rev-vdW-DF2 gives Sn5Pb3Se8 in Cm a mean bond length at the Sn site for 3-fold coordination of 2.810 Å and a mean bond length at the Pb site for 3-fold coordination of 2.942 Å.

SevenNet-0 (machine-learned potential) gives a neutral Li vacancy defect (12-fold site) in PrLi3Sb2 in P-3m1, trigonal (36-atom cell, from the pure elements) a formation energy of 0.93 eV.

r2SCAN+rVV10 gives a substitutional As impurity at the Se site (site 6 of 6) in Mo2TiSe6 in P3m1, trigonal (1 in 24) a cell length a of 3.371 Å, a c-axis length of 19.11 Å, an average of the 3 shortest interatomic distances from the doping site of 2.529 Å and a change in average atomic volume of -0.698 %.

LDA gives the (010) surface of MgHg2SSe2 in Cmc21 (10.9 Å film) (remark: doubtful: it includes the strain energy of another functional's geometry) a surface energy γ of 0.36 J/m².

OFR2 gives InAl2GaCo3 in C2/m, monoclinic a calculated Eg of 0.00 eV.

PBEsol predicts that the (11-20) face of NiCo3Fe3 in R3m, rhombohedral (3.7 Å film) has an E_vac − EF of 4.30 eV.

BLYP predicts that Pd2SnPbF12 in R-3m (remark: doubtful: it includes the strain energy of another functional's geometry) has an enthalpy of formation of -1.73 eV/atom.

LDA+SOC predicts that the (001) face of Rb in I4/mmm, tetragonal (5.3 Å film) (remark: doubtful) has a DOS within ~0.2 eV of EF of 1.360 states/eV per atom.

LDA gives a neutral Pt-on-Ge antisite in NbPtGe in P-6m2 (36-atom cell) a DOS within ~0.4 eV of EF of 0.646 states/eV per atom.

PBEsol gives the (001) surface of HfZr2 in Cmcm (5.1 Å film) an E_vac − EF of 4.14 eV.

LDA gives HfZr5Al6 in Ima2 (far pair) a DOS within ~0.4 eV of EF of 0.815 states/eV per atom.

r2SCAN predicts that CaFeNiSi2 in I-4m2 has a calculated Eg of 0.00 eV.

OFR2 gives GdFeO3-type TiLaO3 a DOS within ~0.4 eV of EF of 0.503 states/eV per atom.

mBEEF predicts that Al2SiTe in I-42d, tetragonal (remark: doubtful) has a me* of 0.37 m0.

LDA predicts that a freestanding sheet of Al2Si2P3Br3 in P31m, trigonal (2 layers) (remark: doubtful) has an electron affinity (EA) of 4.13 eV.

r2SCAN predicts that a substitutional Pt impurity at the Ir site in Rh3IrCa2 in R-3m, rhombohedral (1 in 4) has a substitutional energy of -0.96 eV.

HSE06 predicts that a substitutional Fe impurity at the Ru site in AlRu4TaTi2 in P4/mmm, tetragonal (1 in 16) has a substitutional energy of 2.13 eV.

r2SCAN gives a substitutional Ag impurity at the Mg site in Pd2YMg in P4/mmm, tetragonal (1 in 8) a DOS within ~0.4 eV of EF of 0.383 states/eV per atom.

HSE06 predicts that the (10-10) surface of TaIrAl in P-62m (12.8 Å film) has an E_vac − EF of 4.53 eV.

PBEsol gives the (110) surface of Fe5CoNi4 in P4/mmm (3.5 Å film) an E_vac − EF of 4.79 eV.

HSE06 predicts that a substitutional Al impurity at the Sn site (site 2 of 3) in Sn4IrNi3La2 in C222, orthorhombic (1 in 12) has a DOS within ~0.4 eV of EF of 0.496 states/eV per atom.

PET-MAD-S 1.6 (machine-learned potential) predicts that the (001) surface of ZrTi4 in I4/m (8.3 Å film) has a surface energy γ of 1.70 J/m².

HSE06 gives the (010) face of Sn2CaSe3 in C2/m, monoclinic (12.7 Å film) an ionization potential (IP) of 5.09 eV.

r2SCAN predicts that a substitutional As impurity at the Ge site in Cu2GeTe3 in Cm, monoclinic (1 in 5) (remark: doubtful: the average over energy may be far from the value at the Fermi level itself, and can even change the other way) has a DOS within ~0.4 eV of EF of 0.248 states/eV per atom.